First-principles data

TaN (I41md), (110) surface, 9.2 Å film / HISS+SOC / electron affinity 2.35 eV
KAg3ZrSe4 (P-43m), bromine-for-selenium substitution, 1 in 16 / hybrid DFT (HSE06) / computed widest gap near the Fermi level 1.893 eV / computed gap between filled and empty levels 0.000 eV